LAK on r2SCAN geometries predicts that an O atom (bonded to 1 Ga and 2 Zn at 1.86 to 1.94 Å) in amorphous In-Ga-Zn oxide (In:Ga:Zn = 5:1:3) (defect-free, quenched sample 2) (remark: such values missed their lab check; a learned potential made the glass) has a ¹⁷O quadrupole coupling constant (C_Q) of 4.78 MHz.
LAK on r2SCAN geometries predicts that an O atom (bonded to 1 In, 2 Ga and 1 Zn; 3.37 Å from the defect) at an O vacancy (charge +2; the missing O was bonded to 1 Ga and 2 Zn; nearest metals Ga at 2.0 Å, Ga at 3.0 Å, Zn at 3.0 Å, Zn at 3.0 Å and Ga at 3.1 Å) in a-InGaZnO4 model prepared by cooling at 270 K/ps (remark: such values missed their lab check; a learned potential made the glass; includes a lasting rearrangement of the glass) has a ¹⁷O quadrupole coupling constant (C_Q) of -1.20 MHz.
LAK on r2SCAN geometries gives an O atom (bonded to 1 In, 1 Ga and 1 Zn; to 2 In, 1 Ga and 1 Zn without the defect; 2.62 Å from the defect) at interstitial H (charge -1; as H on metal; nearest metals Zn at 1.8 Å, In at 1.8 Å, In at 2.8 Å, Ga at 2.9 Å and In at 3.0 Å) in a-In–Ga–Zn–O with cation ratio In:Ga:Zn = 4:1:1 (remark: such values missed their lab check; a learned potential made the glass; usually not the lowest form at this charge) a ¹⁷O quadrupole coupling constant (C_Q) of -3.16 MHz.
HSE06 on r2SCAN geometries predicts that an O atom (bonded to 1 Ga and 2 Zn; 3.24 Å from the defect) at interstitial H (charge +1; as a hydroxyl; nearest metals Zn at 2.5 Å, Zn at 2.5 Å, Zn at 2.5 Å, In at 2.6 Å and Zn at 3.1 Å) in amorphous In-Ga-Zn oxide (In:Ga:Zn = 1:3:6) (remark: such values missed their lab check; a learned potential made the glass) has a ¹⁷O quadrupole coupling constant (C_Q) of 5.37 MHz.
r2SCAN with semicore states gives an O atom (bonded to 2 Ga and 1 Zn at 1.87 to 2.10 Å) in amorphous In-Ga-Zn oxide (In:Ga:Zn = 2:2:1) (defect-free, quenched sample 2) (remark: such values missed their lab check; a learned potential made the glass) a ¹⁷O quadrupole coupling constant (C_Q) of 5.02 MHz.
HSE06 on r2SCAN geometries gives an O atom (bonded to 2 In and 1 Zn; to 2 In and 2 Zn without the defect; 3.84 Å from the defect) at an O vacancy (charge +2; the missing O was bonded to 3 In; nearest metals In at 1.9 Å, In at 2.1 Å, In at 2.6 Å, Zn at 2.9 Å and Zn at 3.3 Å) in amorphous indium zinc oxide with an atomic In:Zn ratio of 1:1 (remark: such values missed their lab check; a learned potential made the glass) a ¹⁷O quadrupole coupling constant (C_Q) of 4.60 MHz.
LAK on r2SCAN geometries gives an O atom (bonded to 1 In, 1 Ga and 2 Zn; 3.29 Å from the defect) at interstitial H (charge +1; as a hydroxyl; nearest metals Zn at 2.2 Å, Zn at 2.5 Å, In at 2.6 Å, In at 2.8 Å and In at 2.8 Å) in a-In–Ga–Zn–O with cation ratio In:Ga:Zn = 1:1:2 (remark: such values missed their lab check; a learned potential made the glass) a ¹⁷O quadrupole coupling constant (C_Q) of 3.10 MHz.
r2SCAN with semicore states gives an O atom (bonded to 1 In and 2 Ga at 1.82 to 2.21 Å) in a-In–Ga–Zn–O with cation ratio In:Ga:Zn = 2:1:1 (quenched sample no. 1, free of defects) (remark: such values missed their lab check; a learned potential made the glass) a ¹⁷O quadrupole coupling constant (C_Q) of 5.11 MHz.
r2SCAN gives an O atom (bonded to 1 Ga and 3 Zn; 2.89 Å from the defect) at interstitial H (charge -1; as a hydroxyl; nearest metals Zn at 2.4 Å, Zn at 2.6 Å, Zn at 2.6 Å, Ga at 2.7 Å and In at 2.7 Å) in a-In–Ga–Zn–O with cation ratio In:Ga:Zn = 1:1:4 (remark: such values missed their lab check; a learned potential made the glass; the structure isn't a minimum in HSE06; it may ionize in a larger cell; metals trap two of the electrons, and in HSE06 such forms are almost never as stable as charge +1) a ¹⁷O quadrupole coupling constant (C_Q) of 2.48 MHz and a quadrupole asymmetry parameter η of 0.22.
HSE06 on r2SCAN geometries gives an O atom (bonded to 1 Ga and 3 Zn at 1.86 to 2.19 Å) in amorphous Ga-Zn oxide (Ga:Zn = 1:1) (defect-free, quenched sample 2) (remark: such values missed their lab check; a learned potential made the glass) a ¹⁷O quadrupole coupling constant (C_Q) of 2.97 MHz.
HSE06 on r2SCAN geometries predicts that an O atom (bonded to 4 In; 3.70 Å from the defect) at interstitial H (charge +1; as a hydroxyl; nearest metals Ga at 2.7 Å, In at 2.8 Å, In at 2.8 Å, In at 2.8 Å and Zn at 2.9 Å) in a-In–Ga–Zn–O with cation ratio In:Ga:Zn = 3:1:2 (remark: such values missed their lab check; a learned potential made the glass; includes a lasting rearrangement of the glass) has a ¹⁷O quadrupole coupling constant (C_Q) of -3.42 MHz.
r2SCAN with semicore states gives an O atom (bonded to 3 In and 1 Zn at 2.01 to 2.33 Å) in a-In–Ga–Zn–O with cation ratio In:Ga:Zn = 4:2:3 (quenched sample no. 1, free of defects) (remark: such values missed their lab check; a learned potential made the glass) a ¹⁷O quadrupole coupling constant (C_Q) of 2.54 MHz.
HSE06 on r2SCAN geometries gives an O atom (bonded to 3 In and 1 Ga; 3.22 Å from the defect) at an O vacancy (charge +2; the missing O was bonded to 1 In and 2 Ga; nearest metals Ga at 2.1 Å, In at 2.4 Å, Ga at 2.6 Å, In at 3.3 Å and In at 3.3 Å) in amorphous indium gallium oxide with an atomic In:Ga ratio of 2:1 (remark: such values missed their lab check; a learned potential made the glass) a ¹⁷O quadrupole coupling constant (C_Q) of -2.14 MHz.
LAK on r2SCAN geometries gives an O atom (bonded to 2 In and 1 Ga; 3.23 Å from the defect) at an O vacancy (charge 0; the missing O was bonded to 3 In; nearest metals In at 1.8 Å, In at 2.2 Å, In at 2.3 Å, In at 2.8 Å and Ga at 3.8 Å) in amorphous indium gallium oxide with an atomic In:Ga ratio of 3:1 (remark: such values missed their lab check; a learned potential made the glass) a ¹⁷O quadrupole coupling constant (C_Q) of 4.52 MHz.
LAK on r2SCAN geometries predicts that an O atom (bonded to 2 Ga and 1 Zn; 2.86 Å from the defect) at interstitial H (charge -1; as a hydroxyl; nearest metals Ga at 2.3 Å, Ga at 2.4 Å, Ga at 2.4 Å, Ga at 2.9 Å and Ga at 3.0 Å) in amorphous gallium zinc oxide with an atomic Ga:Zn ratio of 5:1 (remark: such values missed their lab check; a learned potential made the glass; metals trap two of the electrons, and in HSE06 such forms are almost never as stable as charge +1) has a ¹⁷O quadrupole coupling constant (C_Q) of 4.63 MHz.
HSE06 on r2SCAN geometries gives an O atom (bonded to 3 Ga; 2.68 Å from the defect) at interstitial H (charge -1; as H on metal; nearest metals Ga at 1.6 Å, Ga at 1.7 Å, Ga at 2.9 Å, Ga at 3.1 Å and Ga at 3.2 Å) in a-In–Ga–Zn–O with cation ratio In:Ga:Zn = 1:4:1 (remark: such values missed their lab check; a learned potential made the glass; usually not the lowest form at this charge) a ¹⁷O quadrupole coupling constant (C_Q) of 5.08 MHz.
HSE06 on r2SCAN geometries gives an O atom (bonded to 2 Ga and 1 Zn at 1.85 to 2.01 Å) in amorphous Ga-Zn oxide (Ga:Zn = 2:1) (defect-free, quenched sample 2) (remark: such values missed their lab check; a learned potential made the glass) a ¹⁷O quadrupole coupling constant (C_Q) of 4.95 MHz.
HSE06 on r2SCAN geometries gives an O atom (bonded to 4 Zn; 2.57 Å from the defect) at an O vacancy holding one H (charge +1; as H on metal; the missing O was bonded to 4 Zn; nearest metals Zn at 1.8 Å, Zn at 1.8 Å, Zn at 2.4 Å, Zn at 2.9 Å and Zn at 3.1 Å) in amorphous indium zinc oxide with an atomic In:Zn ratio of 1:5 (remark: such values missed their lab check; a learned potential made the glass) a ¹⁷O quadrupole coupling constant (C_Q) of 2.69 MHz.
LAK on r2SCAN geometries gives an O atom (bonded to 1 In, 1 Ga and 1 Zn; 3.21 Å from the defect) at an O vacancy holding one H (charge -1; as H on metal; the missing O was bonded to 2 In and 2 Zn; nearest metals Zn at 2.0 Å, In at 2.3 Å, In at 2.4 Å, Ga at 2.5 Å and Zn at 2.6 Å) in a-In–Ga–Zn–O with cation ratio In:Ga:Zn = 3:1:1 (remark: such values missed their lab check; a learned potential made the glass; it may ionize in a larger cell; metals trap two of the electrons, and in HSE06 such forms are almost never as stable as charge +1) a ¹⁷O quadrupole coupling constant (C_Q) of 4.33 MHz.
r2SCAN gives an O atom (neighbours Ga at 1.93 Å (which has 4 O), Ga at 1.96 Å (4 O), Ga at 1.99 Å (4 O), In at 2.44 Å (4 O); 2.37 Å from the defect) at an O vacancy holding two H (charge 0; as two H on metals; the missing O was bonded to 2 In and 1 Ga; nearest metals In at 1.8 Å, Ga at 1.8 Å, In at 2.3 Å, Ga at 3.1 Å and Ga at 3.2 Å) in a-In–Ga–Zn–O with cation ratio In:Ga:Zn = 1:3:2 (remark: such values missed their lab check; a learned potential made the glass) a ¹⁷O quadrupole coupling constant (C_Q) of 3.76 MHz and a quadrupole asymmetry parameter η of 0.42.
HSE06 on r2SCAN geometries gives an O atom (bonded to 1 In and 1 Ga; to 1 In and 2 Ga without the defect; 3.39 Å from the defect) at an O vacancy (charge +2; the missing O was bonded to 1 In and 2 Ga; nearest metals In at 1.9 Å, Ga at 2.0 Å, Ga at 2.1 Å, In at 3.3 Å and In at 3.4 Å) in amorphous In-Ga oxide (In:Ga = 1:2) (remark: such values missed their lab check; a learned potential made the glass; includes a lasting rearrangement of the glass) a ¹⁷O quadrupole coupling constant (C_Q) of 5.69 MHz.